First-principles data

## Rb3NbO4 [I-42m], +4.5% biaxial strain parallel to (100)
hybrid DFT (HSE06) results
cell length c: 11.63 Å
volumetric mass density: 3.373 g cm⁻³
average nearest-neighbor distance ⟨dNN⟩: 2.220 Å
min. Rb–1NN distance: 2.795 Å
first-shell Rb bond distance (max.): 2.902 Å
ε⊥ (normal to the (100) plane): -5.358 %

## Co2CuAl [P4/mmm]
DFT (r2SCAN) results
density of states N(E) averaged over approximately EF ± 0.2 eV: 0.466 states/eV per atom
mean magnitude of the group velocity on the Fermi surface: 3.895 10⁵ m/s
spin polarisation near the Fermi level: -12.16 %
maximum site-projected spin moment: 1.314 μB

## Sr4Te3S [Pm-3m]
DFT-PBEsol results
minimum optical phonon frequency ω_min at the Γ point (imaginary modes negative): 27.51 cm⁻¹
direction-averaged optical dielectric constant: 5.939
n_avg (long-wavelength limit, mean over directions): 2.437
ne − no: 0.000

## N2O [Pnma], under an applied pressure of 4 GPa
DD-RSH-CAM results
calculated bandgap: 10.30 eV